Simulation summary

Within DFT (PBEsol), Ru3Ta in I4/mmm is found to have a DOS near EF (about ±0.2 eV) of 1.022 states/eV per atom, a mean carrier speed at the Fermi energy of 4.538 10⁵ m/s, a direction-averaged ωp of 6.918 eV, a free-carrier plasma energy in the ab plane of 6.891 eV, a bare c-axis plasma frequency ωp,c of 6.972 eV and a ρ × λ (directional average) of 5.764 10⁻¹⁶ Ω m². Within DFT (PBEsol), Ta2CB in P-3m1 is found to have a DOS near EF (about ±0.2 eV) of 0.525 states/eV per atom, a Hill-averaged shear modulus GH of 126.6 GPa, a polycrystalline Young's modulus (Hill) of 328.6 GPa, an elastic stiffness constant C11 of 412.9 GPa, an elastic stiffness constant C12 of 171.7 GPa and an elastic stiffness constant C13 of 181.8 GPa. Within vdW-DF3-opt1, Ga2PdAgTi2 in P-6m2 is found to have a volume of 15.4 Å3/atom. PdCo2Sn4 in R-3m was studied in BEEF-vdW, where its heat of formation equals -0.11 eV/atom. TiRhPtAl in I-4m2 was studied in DFT (r2SCAN), where its volume equals 14.5 Å3/atom. Within optB88-vdW, Ta2Pd in I4/mcm is found to have a volume of 17.5 Å3/atom. Ta2O5 in C2/m (under 3 GPa pressure) was studied in B1WC, where its calculated bandgap energy equals 3.41 eV. When Ta2O5 (phase not stated) at ambient pressure is measured, the band gap is 3.9 eV. Within r²SCAN+SOC, ZnNbZr in I4mm is found to have a heat of formation of -0.06 eV/atom. Within GW (G₀W₀@r²SCAN), wurtzite BeSe in P63mc (+1.5% shear strain between [1-100] and [11-20]) is found to have a calculated minimum direct energy gap of 5.461 eV. As measured, unstrained BeSe (zincblende, F-43m) has a smallest direct gap of 5.5 eV (direct gap at zone centre). Within r²SCAN+SOC, ZrOsGa in P-62m is found to have a DOS near EF (about ±0.2 eV) of 0.235 states/eV per atom. ZnMg4O5 in R-3m ((0001)-plane biaxial strain: -0.8%) was studied in DFT (r2SCAN), where its lattice parameter a equals 2.955 Å, its lattice parameter c equals 36.59 Å, its calculated density equals 4.367 g/cm³, its mean NN distance equals 2.091 Å, its shortest center-to-vertex distance in the Mg coordination polyhedron equals 2.079 Å and its longest Mg–neighbour distance in the first coordination sphere equals 2.094 Å. Within DFT (r2SCAN), SnCd2SiP4 in I-42m is found to have a calculated density of 4.424 g/cm³, a mean NN distance of 2.375 Å, a lattice parameter a of 5.593 Å, a lattice parameter c of 11.89 Å and an average distance from the P site to its 4 nearest neighbors of 2.479 Å. Zr2Te3SeCl4 in Cm was studied in DFT (PBEsol) (remark: doubtful: it relaxed to a cell whose proportions differ from the given one's by over 8%), where its volume equals 27.9 Å3/atom. Zn3MgSe4 in P-43m was studied in DFT (PBEsol), where its CBM effective mass equals 0.11 m₀. Within SevenNet-l3i5 (machine-learned potential), Zn2IrSr in R3m ((0001)-plane biaxial strain: -3%) (remark: without LO-TO splitting) is found to have a maximum zone-center phonon frequency (no LO-TO splitting) of 236 cm-1. Ni2MgP2 in Fmmm was studied in DFT (LDA), where its DOS near EF (about ±0.4 eV) equals 0.406 states/eV per atom. Within DFT (LDA), Co5Al4Ge in P4/mmm is found to have a net spin moment of 0.12 μ_B/atom. AlNb2 in I4/mmm was studied in r²SCAN+SOC, where its volume equals 17.4 Å3/atom. Within vdW-DF, MgCdC2N4 in R-3m (1 + 1 superlattice) is found to have a volume of 12.9 Å3/atom. Mo2CrV2 in I4mm was studied in BEEF-vdW, where its calculated bandgap energy equals 0.00 eV. Au8SF6 in R-3 was studied in DFT (r2SCAN), where its calculated bandgap energy equals 0.16 eV. AgMgCsS2 in Cmme ((010)-plane biaxial strain: -3%) was studied in r²SCAN+D3(BJ)-ATM+SOC, where its volume equals 26.0 Å3/atom. Cd4Mg2TeSSe4 in C2/m ((001)-plane biaxial strain: -0.75%) was studied in hybrid DFT (HSE06), where its calculated bandgap energy equals 0.36 eV. Within DFT (LDA), Sn3TaS5Te3 in Pm is found to have a DOS near EF (about ±0.4 eV) of 0.252 states/eV per atom. Within PET-MAD-S 1.6 (machine-learned potential), Ga5InAs6 in R3 is found to have a B0 of 61 GPa. Within DFT (r2SCAN), In2Sn2IBr5 in Cm is found to have a reciprocal of the direction-averaged inverse hole effective mass of 0.714 m₀, a max. Γ phonon freq. (computed cell) of 172.6 cm-1 and a ΔH_mix relative to InSnI3 (C2/m) and InSnBr3 (C2/m) of 2.548 meV/atom. Within HISS, Cu3PdPt2 in P4/mmm is found to have a DOS near EF (about ±0.2 eV) of 0.319 states/eV per atom. Within hybrid DFT (HSE06), PtHfLi4O6 in C2 is found to have a heat of formation of -2.17 eV/atom. Within HISS, ThCr2Si2-type Ru2BaAs2 in I4/mmm is found to have a DOS near EF (about ±0.2 eV) of 0.240 states/eV per atom. Within HSE06+D3(BJ), Sn3S4Se2 in C2/m (-3% [010] uniaxial strain) is found to have a calculated bandgap energy of 1.26 eV. Within hybrid DFT (HSE06), TaAg3 in P-6m2 is found to have a DOS near EF (about ±0.2 eV) of 0.383 states/eV per atom and a mean carrier speed at the Fermi energy of 7.349 10⁵ m/s. Al3Ga2P3As2 in R3m was studied in GFN1-xTB (tight binding) (remark: without LO-TO splitting), where its maximum zone-center phonon frequency (no LO-TO splitting) equals 399 cm-1.